DFT results

r2SCAN+D3(BJ) predicts that MgTlBi in F-43m has a cell volume per atom of 29.4 Å³/atom.
GFN1-xTB (tight binding) predicts that ordered Sn0.5Ge0.5 in Pmma has a cell volume per atom of 28.3 Å³/atom.
PBE0 gives Li2CaCl2Br2 in Cmmm a theoretical band gap of 6.71 eV.
rSCAN predicts that YTiC in P4/nmm (lattice fixed to that of YTiO) has an electronic density of states near the Fermi level (within about 0.2 eV) of 0.743 states/eV per atom.
r2SCAN meta-GGA gives TiGeSi2O8 in Immm an E_f of -2.65 eV/atom.
SG4 predicts that CsCd4P2As in P4/mmm has a lowest zone-center optical phonon frequency (negative if imaginary) of 36.66 cm-1.
DFT (PBEsol) gives Ba3SeO6 in R-3 a bulk modulus K of 106 GPa.
DFT (PBEsol) predicts that NaLiZrF6 in P312 has an εs of 9.2.
HSE06 hybrid DFT predicts that CdSrBiAsO6 in R3 has an E_f of -1.50 eV/atom.
DFT (PBEsol) predicts that tungsten digermanide in I4/mmm (-2% biaxial strain parallel to (001)) has a lowest zone-center optical phonon frequency (negative if imaginary) of 183.4 cm-1.
HSE06 hybrid DFT gives ZrTaNb2N4 in Pmm2 an electronic density of states near the Fermi level (within about 0.2 eV) of 0.293 states/eV per atom.
PET-OMAD-S (machine-learned potential) predicts that BaGaAs in P3m1 (remark: without LO-TO splitting) has a maximum zone-center phonon frequency (no LO-TO splitting) of 172 cm-1.
HSE06 hybrid DFT gives RbY2TlS4 in P-6m2 a theoretical band gap of 2.88 eV.
WC gives Ti4ZnInO2 in P-6m2 an electronic density of states near the Fermi level (within about 0.2 eV) of 0.699 states/eV per atom.
r2SCAN meta-GGA predicts that InTaO4 in P21/c has a direction-averaged optical dielectric constant of 4.633 and a long-wavelength refractive index n∞ averaged over polarisation directions of 2.153.
DFT (PBEsol) predicts that W2Si in I4/mcm has an E_f of -0.19 eV/atom.
HSE06 hybrid DFT predicts that MoZrCrRu in P4mm has an electronic density of states near the Fermi level (within about 0.2 eV) of 0.336 states/eV per atom and a Fermi-surface average of vF of 4.359 10⁵ m/s.
PET-OMat-S (machine-learned potential) predicts that Cd3Hg3Se5Te in P3m1 (-0.5% biaxial strain parallel to (10-10)) (remark: without LO-TO splitting) has a maximum zone-center phonon frequency (no LO-TO splitting) of 175 cm-1.
DFT (PBEsol) gives Zn2SnSiN4 in Pm a VRH shear modulus G of 67.09 GPa, a modulus of elasticity (Hill average) of 173.5 GPa, a Poisson's ratio (Hill) of 0.293, a vL (polycrystal) of 6.311 km/s, a transverse wave speed cT in a polycrystalline solid of 3.415 km/s and a Debye temperature from elastic wave velocities of 495.1 K.
DFT (PBEsol) predicts that CsRbV2N4 in F-43m (remark: doubtful) has a directionally averaged hole effective mass (harmonic mean) of 0.254 m_0.
DFT (PBEsol) gives FrCs3Br4 in Cmmm a theoretical band gap of 4.17 eV.
GW (G₀W₀@r2SCAN) gives Sn2PbSiO8 in Imm2 a theoretical direct band gap of 1.986 eV.
AM05 predicts that HfAs in P4/nmm has an electronic density of states near the Fermi level (within about 0.2 eV) of 0.410 states/eV per atom and a Fermi-surface average of vF of 6.552 10⁵ m/s.
DFT (PBEsol) gives CaF2 in P42/mnm a unit-cell edge length a of 5.159 Å, a lattice parameter c of 3.551 Å, a mass per unit volume of 2.744 g/cm^3 and an average distance from each atom to its closest neighbor of 2.244 Å. When CaF2 (cubic, Fm-3m) is measured, the density is 3.18 g/cm³ (293 K).